Calculated properties

gaseous IrF(CO)2⁻, doublet, anion of: dicarbonylfluoroiridium; ωB97X-D3(BJ); distance between the iridium and fluorine atoms: 2.010 angstrom; smallest iridium–carbon internuclear separation (central atom to ligand): 1.811 angstrom; longest Ir–C distance from the central atom to a ligand: 1.830 angstrom; θ_C-Ir-C: 93 degrees; minimum C-Ir-F angle: 115 degrees; maximum C–Ir–F valence angle: 152 degrees
isolated neutral Mn–Sr atom pair, lowest-energy state found, with respect to the isolated atoms; scalar-relativistic r2SCAN (remark: not checked against measurements); V(r = 0.6 Å): 887.8 eV; V(r = 0.7 Å): 523.4 eV; V(r = 0.8 Å): 305.8 eV; V(r = 0.9 Å): 181.5 eV; V(r = 1 Å): 112.4 eV; V(r = 1.1 Å): 70.40 eV
gas-phase dissociative ionization e⁻ + Cp → C5H4 (SMILES [C]1C=CC=C1) + H⁺ + 2 e⁻, parent molecule: cyclopentadienyl radical; r2SCAN-D4//ωB97X-D3(BJ) (remark: not checked against measurements); E_th (thermochemical, 0 K): 18.25 eV
thermal ALD of RhAl on Al/Rh-terminated RhAl(110) from [RhCl(PF3)2]2, then Al(N(CH3)2)3, then H2, doses: 10 Pa for 2 s then 100 Pa for 10 s then 100 Pa for 10 s, with 5 s purges; a mean-field microkinetic model on r2SCAN+rVV10//rev-vdW-DF2 (worse than guessing on published processes) (remark: this model missed its lab check; growth from the precursor alone may be false; unlimited, CVD-like growth from an endless supply of gas, with solid Rh2P favoured; the co-reactant alone keeps depositing its own metal); net Al deposition per ALD cycle at 400 °C: 65 atoms/nm²; net Rh deposition per ALD cycle at 400 °C: 51 atoms/nm²